Sc₂Co₅B₄ (010) (Fmmm) by DFT-r2SCAN (remark: on (010), next to Co and Sc) => energy of H2's fragments side by side in r2SCAN -2.60 eV
Ta2PdS6 (C2/m), (20-1) surface by optB86b-vdW => surface energy 0.2 J/m²
CaAgP (112̄2) (P6₃/mmc) by DFT-r2SCAN => surface energy 0.9 J/m²
Ag₈CrSb₇S₈ (P1) by DFT-HSE06 => computed band gap 0.1 eV
Na2Zn2S3 (P21/c) by DFT-r2SCAN => net magnetic moment 0.0 μB per atom
Pm15LuSe8O48 (P1) by DFT-r2SCAN => volume 13 Å³ per atom
La4Ga6O15 (Ima2), interstitial Zn by the study of a defect (r2SCAN, against HSE06's band edges) => defect's formation energy in mid-gap, under the growth that favours it 0.31 eV, interstitial's formation energy in mid-gap, from its element 0.06 eV
neodymium orthoantimonate (P2₁/c) by DFT-HSE06 (remark: 4f levels left out) => computed least direct gap 4.31 eV, computed band gap with spin-orbit coupling 4.27 eV
MgZn₂S₃ (Cc) by DFT-r2SCAN => formation energy -1.2 eV per atom
Ca₅Ga₆O₁₄ (Cmc2₁), Hᵢ by r2SCAN, against HSE06's band edges => defect's donor level, below the conduction-band bottom 0.94 eV, defect's deepest level, from the nearer band edge 0.94 eV, defect's acceptor level, above the valence-band top 3.97 eV, formation energy of interstitial H⁺ at the valence-band top, from H2 gas -2.50 eV
Li4Ni3Sn(PO4)4 (Pm) by r2SCAN+U+rVV10 (remark: the magnetic order is undecided) => largest atomic moment 1.72 μB, magnetisation 0.08 T, lead of parallel spins over the best other order -7 meV per magnetic atom
HfNbB₂ (Amm2) by r2SCAN+rVV10 => density 10.09 g/cm³, energy above competing phases 8 meV/atom, cohesive energy 7.36 eV/atom, states at Fermi level 0.33 per eV per atom
YAlS3 (Ama2) by r2SCAN+rVV10 => net magnetic moment 0.0 μB per atom
GdNi₂Sn₂ (103) (P4/nmm) by DFT-r2SCAN => work function 4.2 eV
InGaO₃ II by DFT-HSE06 => computed least direct gap 3.55 eV [expt.: InGaO3 (β-Ga2O3 type, C2/m): band gap = 3.3 eV (approximate)]
LiNd₂Si₂ (P4/mbm) by DFT-r2SCAN => density 4.88 g/cm³, energy above competing phases 40 meV/atom, states at Fermi level 0.48 per eV per atom